Within RPBE on r2SCAN+rVV10 geometries, a Pca2_1 Hf₀.₅Zr₀.₅O₂(111) ferroelectric capacitor with Pt(111) electrodes under short-circuit boundary conditions (6 cation planes thick, ordered alloy, fcc Pt strained to fit the film, abrupt single-domain model, polarization counted from cubic fluorite, with 1/2 H added for each outermost cation at its top interface) (remark: not checked against measurements; an electrode reconstructed) is found to have a difference between the polarities in the two interfaces' mean electron barrier (polarized up minus down) of 0.06 eV and an energy difference between the polarities (polarized up minus down) of 0.07 J/m².